First-principles data

We ran r2SCAN with semicore states on an O atom (bonded to 1 In and 2 Ga at 1.83 to 2.17 Å) in amorphous In-Ga oxide (In:Ga = 3:1) (defect-free, quenched sample 6) (remark: such values missed their lab check; a learned potential made the glass) and found that its electric quadrupole coupling constant C_Q of the O-17 nucleus is 4.67 MHz.
We ran r2SCAN meta-GGA on an indium atom occupying a gallium lattice site paired with a beryllium atom occupying a gallium lattice site in gallium nitride (charge -1, atom: Be with 4 N at 1.78 to 1.85 Å, part of the defect) and found that its ground-state partial charge on beryllium from Bader analysis is 1.71 e.
We ran r2SCAN+rVV10 on the band of the Al-O stretch of OH bonded to Al (mixed with the Al-O stretch of O bonded to Al, Ga and Zn; the higher in wavenumber of 2 such; one mode per cell) at the reacting site after the step O-AlMe(OiPr)* + H2O → O-Al(OH)(OiPr)* + CH4 (earlier: AlMe2(OiPr) monomer binds at O-H and loses Me as CH4) on a-InGaZnO4 with 6.9 surface OH sites per nm² (1.2 nm² cell) (remark: such values missed their lab check in r2SCAN+rVV10; one small patch, and a learned potential made the glass; the product may have lower forms) and found that its harmonic wavenumber is 908 cm^-1 and its harmonic band position after H → D exchange is 901 cm^-1.
We ran r2SCAN meta-GGA on cleavage along the (0001) plane of titanium disilicide (P6_222) (C40 structure, cut between atomic planes 2.19 Å apart, with Ti and Si outermost on both sides) (remark: not checked against measurements) and found that its relaxed W_sep (1×1 cell, total for the two surfaces) is 3.74 J/m2, its unrelaxed cleavage energy (total for both faces) is 3.81 J/m2, its σ_max of the rigid traction–separation curve is 31.9 GPa, its opening displacement at peak traction is 0.49 Å and its unrelaxed cleavage energy per broken bond is 0.76 eV.
We ran LC-ωPBE + transition-state theory with a kT/h prefactor on a Ga dangling bond (backed by three As) near the interface of HfO2 on GaAs(110) (1.0 Å into the GaAs from interface 2, the lower (110) face of GaAs against HfO2, total charge 0, reaction: Ga• + H2O → Ga-OH + H) (remark: one path at one site in one model; the dangling bond's spin starts on another atom; the released atom ends up bonded, not free; not checked against measurements) and found that its log10 k_r (s⁻¹, ZPE-corrected, T = 125 °C) is -2.1 and its log10 k_r (s⁻¹, ZPE-corrected, T = 400 °C) is 4.3.
When an interstitial oxygen atom paired with substitutional nitrogen in germanium (at the measured lattice, charge 0, spin 1/2, about C1 symmetry, nucleus: O with 2 Ge at 1.77 to 1.80 Å, part of the defect, 3.48 Å from the atom with the most spin) is calculated with HSE06 hybrid DFT (remark: rough, as it's sensitive to the k-mesh), the ¹⁷O A_iso is -2.67 MHz and the anisotropic ¹⁷O hyperfine coupling constant b (A∥ = a + 2b) is -0.74 MHz.
We ran r2SCAN meta-GGA on an O vacancy with added N near the interface of amorphous Al2O3 on amorphous InGaZnO4 (0.4 Å into the amorphous Al2O3 from interface 2) (remark: one site in one model; the glass itself may hold the carrier; includes a wider rearrangement of the stack; an unsure charge correction; the same calculation in HSE06 missed its lab check) and found that its +5/+4 CTL referenced to the VBM of amorphous InGaZnO4 is 0.34 eV.
When a Zn atom (bonded to 4 O; 3.93 Å from the defect) at an O vacancy (charge +2; the missing O was bonded to 3 In; nearest metals In at 1.9 Å, In at 2.2 Å, In at 2.5 Å, In at 3.0 Å and In at 3.2 Å) in amorphous indium-zinc oxide (2:1 In:Zn) is calculated with r2SCAN meta-GGA (remark: not checked against measurements; a learned potential made the glass; without the cell's charged background, about 0.2 eV higher per unit of positive charge; with the core hole its sign may differ), the Zn 1s binding energy shift without final-state effects, relative to the Zn average in the defect-free film is -0.04 eV and the initial-state Zn 1s core-level shift (CLS) from the same atom's binding energy in the pristine structure is 0.09 eV.